{"formula": "the reaction Ir(EtCp)* → Ir(cyclo[C(CH2CH2)CHCHCHCH])* + H* on Ir(100)", "xc": "optB88-vdW//rev-vdW-DF2", "remark": "the same calculation in rev-vdW-DF2 missed its lab check", "activation energy (Ea) relative to the adsorbed reactant state [eV]": 0.74}